CoI3 (R-3, no. 148), atomically thin sheet, 1 layer thick
functional: G0W0+BSE
electron–hole binding energy of the lowest direct excitonic state: 0.977 eV
lowest bright exciton energy: 2.169 eV

O10Sn2TiZn2Zr (Cm, no. 8)
functional: G0W0+BSE
electron–hole binding energy of the lowest direct excitonic state: 1.103 eV
lowest bright exciton energy: 3.986 eV
n_BSE(589 nm): 2.015

Sc2CF2 (R-3m), sheet, 1 layer
functional: HSE06+BSE
electron–hole binding energy of the lowest direct excitonic state: 0.842 eV
lowest bright exciton energy: 1.499 eV

Li3N12Na (C2/m, no. 12)
functional: HSE06+BSE
electron–hole binding energy of the lowest direct excitonic state: 2.830 eV

YbOCl (ytterbium oxide chloride) (C2/m, no. 12)
functional: HSE06+BSE
electron–hole binding energy of the lowest direct excitonic state: 0.944 eV
n_BSE(589 nm): 2.015

NbO8VY2 (I-4m2, no. 119)
functional: HSE06+BSE
electron–hole binding energy of the lowest direct excitonic state: 1.575 eV
lowest bright exciton energy: 3.905 eV
n_BSE(589 nm): 2.063

CdPSSe2 (C2/m, no. 12), atomically thin sheet, 1 layer thick
functional: HSE06+BSE
electron–hole binding energy of the lowest direct excitonic state: 0.650 eV

K3AgH4 (Imm2)
functional: HSE06+BSE
electron–hole binding energy of the lowest direct excitonic state: 0.768 eV
lowest bright exciton energy: 2.420 eV

palmierite-type K2Mo2O8Pb
functional: G0W0+BSE
electron–hole binding energy of the lowest direct excitonic state: 1.081 eV
lowest bright exciton energy: 4.517 eV
n_BSE(589 nm): 1.969

layered α-lithium aluminium oxide
functional: G0W0+BSE
electron–hole binding energy of the lowest direct excitonic state: 0.672 eV
lowest bright exciton energy: 8.601 eV
n_BSE(589 nm): 1.735
expt.: LiAlO2 (phase not stated): refractive index 1.606 (at 589 nm, along c)

O4Sr2Zr (Pbam, no. 55), (010) facet, d_slab = 5.1 Å
functional: HSE06+BSE
electron–hole binding energy of the lowest direct excitonic state: 1.427 eV
lowest bright exciton energy: 2.707 eV

In2Se (diindium selenide) (P63/mmc, no. 194), (0001) facet, d_slab = 5.6 Å
functional: HSE06+BSE
electron–hole binding energy of the lowest direct excitonic state: 0.538 eV